According to r2SCAN+rVV10, a C atom (in C6H18N3Sn; bonded to 3 H and N; one of 6 alike) of the adsorbed product of the step O-H* + Sn(NMe2)4 → O-Sn(NMe2)3* + HNMe2 on amorphous SiO2 with 4.1 OH per nm² (coverage 0.69 per nm²) (remark: one small patch, and a learned potential made the glass; the surface is metastable, as it has a lower form; the product may have lower forms) has a minimum bond distance r_min(C–H) of 1.09 Å, a max. C-H bond distance of 1.10 Å, a length of the C–N bond of 1.46 Å and a height z (z = 0 at the top heavy atom of the adsorbate-free surface) of 2.5 Å.
According to GGA-PBEsol, one oxygen atom introduced into the amorphous VN structure (begun with parallel moments, mean over cells, without zero-point energy) (remark: not checked against measurements; a most stable site has a host atom moved to another place, and a lower one may have been missed; the glass itself settled at a site, which makes this unsure; the magnetic state may change with the impurity at a site; a learned potential made the glass) has an energy change per atom on dissolving from triplet O2 gas into the most stable site of -3.34 eV.
According to rev-vdW-DF2, the band of the rock of CH3 bonded to C (mixed with the twist of CH2 bonded to C and Zn; the lower in wavenumber of 2 such; 2 modes per cell) at the reacting site after the step O-H* + ZnEt2 → O-ZnEt* + C2H6 on hydroxylated monoclinic HfO2(-111), with 2.3 terminal OH and 2.3 bridging OH per nm² (1.3 nm² cell) (remark: not checked against measurements; the product may have lower forms) has an infrared band strength per cell for out-of-plane polarisation of 1.2 km/mol.
According to r2SCAN+rVV10, a vacuum-separated ZrO2 (001) slab containing 6 cation planes and constructed from the tetragonal structure (space group P42/nmc) (reference cell for hkl: 3.6 × 3.6 × 5.2 Å, adsorbate loading per face: 1 NH3 per 26 Å²) (remark: not checked against measurements; the film left that phase as it relaxed, and what it became depends on the search) has a percent change in the distance between cation planes 1 and 2 with respect to the bulk (counting inward from each surface and averaging the two) of 3.5 %, a percent change in the distance between cation planes 2 and 3 with respect to the bulk (counting inward from each surface and averaging the two) of 3.4 % and a percent change in the distance between cation planes 3 and 4 with respect to the bulk (counting inward from each surface and averaging the two) of 3.2 %.
According to HSE06-D3(BJ)//r2SCAN+rVV10 with a ωB97M-V cluster correction, the reaction Ge2H6(g) → Ge2H5* + H* (dissociative adsorption; Ge2H5 goes to the Ge atom and H to the Sn atom) at the two atoms of one dimer (bare Ge and bare Sn) on otherwise H-passivated Ge(001)-2×1 surface (lateral cell area of 2.56 nm²) (remark: r2SCAN+rVV10 missed its lab check on barriers) has a transition-state energy relative to the adsorbed state of 1.27 eV, an apparent barrier referenced to separated reactants of 0.60 eV, an activation energy of the reverse reaction of 2.28 eV and an energetic span of the reaction path (largest rise from any state to a later one) of 1.27 eV.
At the HSE06 ΔSCF level, an O atom (bonded to 2 Si at 1.60 Å with an angle of 158°; 4.2 Å from the defect's centre; 3.0 Å into the amorphous SiO2 from the SiO2/HfO2 interface nearest the channel's upper face) at a Si dangling bond (backed by two Si and one Ge) with added F (charge 0; 0.2 Å into the amorphous SiO2 from the Si0.5Ge0.5/SiO2 interface at the channel's upper face) in a stack of HfO2/SiO2 on Si0.5Ge0.5(001) pseudomorphically strained to Si (remark: atoms' shifts narrowly missed their lab check; one small model of the interface; the alloy is an ordered stand-in) shows an O 1s chemical shift relative to the same atom in the absence of the defect of -0.05 eV.
According to r2SCAN+rVV10, tantalum at an interstitial site (Ta_{i}) in Ge4SeS3 in P-1 (alloy with an ordered atomic arrangement) (remark: the spin is unsure; a lower state may be missing) has a number of unpaired electrons in the +5 charge state of 0.0, a number of unpaired electrons in the +4 charge state of 1, a number of unpaired electrons in the +3 charge state of 2, a number of unpaired electrons in the +1 charge state of 0.0, a number of unpaired electrons in the -1 charge state of 2 and a number of unpaired electrons in the -2 charge state of 1.
At the r²SCAN level, the phosphorus–phosphorus complex (PSi–PSi) in β-Si3N4 (N↑ − N↓ equivalent to 1 μB at q = -1 and 0 μB at q = -2) (remark: it has rearranged away from the named sites; one charge is never the lowest (negative U); such values missed their lab check) shows a PL band width W(0 K) for hole capture by the -2 state of 0.63 eV.